Calculations on Ta5TmB12 (P6/mmm) with anisotropic Eliashberg theory in r²SCAN yield an anisotropic Eliashberg T_c (r2SCAN) of 2.8 K.